(2,4-dimethylpentadienyl)(ethylcyclopentadienyl)ruthenium adsorbed on amorphous HfO2 with 6.7 OH per nm², coverage 0.84 per nm², intact
functional: RPBE-D3//r²SCAN+rVV10
remark: not checked against measurements; one small patch, and a learned potential made the glass
ΔE_ads (negative means binding): -1.39 eV

tricarbonyl(2,3-dimethylbutadiene)ruthenium adsorbed on amorphous Al2O3 with 7.2 OH per nm², coverage 0.90 per nm², intact
functional: RPBE-D3//r²SCAN+rVV10
remark: not checked against measurements; one small patch, and a learned potential made the glass; the surface is metastable, as it has a lower form
ΔE_ads (negative means binding): -0.94 eV

TaF5 adsorbed on α-cristobalite SiO2(101) with a mixed termination of 2.4 trimethylsiloxy and 2.4 OH nm⁻², not dissociated, surface concentration 0.61E14 cm-2
functional: HSE06-D3//r²SCAN+rVV10
remark: not checked against measurements; distant slab atoms move, so it may depend on the cell's size; one of several forms of this termination; counts from the monomer, though the vapour can be largely dimers
ΔE_ads (negative means binding): -1.16 eV

EtSH adsorbed on Si(100)-(2×1), with one H on each dimer atom, coverage 0.85 per nm², intact
functional: rev-vdW-DF2//r²SCAN+rVV10
remark: not checked against measurements
ΔE_ads (negative means binding): -0.28 eV

NH2 on Ru(0001) with every fcc hollow filled by H, not dissociated, surface concentration 0.99E14 cm-2
functional: rev-vdW-DF2
remark: not checked against measurements; at best metastable, as a reacted form is lower in r2SCAN+rVV10; a bond of the surface opens
ΔE_ads (negative means binding): -2.18 eV

I atom adsorbed on the Ir(111) surface
functional: optB88-vdW//rev-vdW-DF2
remark: the same calculation in rev-vdW-DF2 missed its lab check
binding energy to the surface (negative if bound): -3.02 eV
formation energy with HI(g) and H2(g) as reference states: -1.94 eV

(2,4-dimethylpentadienyl)(ethylcyclopentadienyl)ruthenium adsorbed on bare Cu2O(111), coverage 0.81 per nm², intact
functional: r²SCAN+rVV10
remark: not checked against measurements; the surface is metastable, as it has a lower form
ΔE_ads (negative means binding): -1.74 eV

Al(CH3)3/Mo(111)
functional: r²SCAN+rVV10//rev-vdW-DF2
remark: the same calculation in rev-vdW-DF2 missed its lab check; some starts fell apart, so it may be short-lived
binding energy to the surface (negative if bound): -3.61 eV
formation energy relative to Al(s), CH4(g) and H2(g): -1.43 eV

Me2O adsorbed on bare Cu(111), not dissociated, surface concentration 1.14E14 cm-2
functional: rev-vdW-DF2
remark: the same calculation in r2SCAN+rVV10 missed its lab check
ΔE_ads (negative means binding): -0.44 eV

Cr(CO)6 on β-Si3N4(0001) with surface coverages of 6.0 NH2/nm² and 6.0 NH/nm², not dissociated, surface concentration 0.67E14 cm-2
functional: r²SCAN+rVV10
remark: not checked against measurements
ΔE_ads (negative means binding): -0.43 eV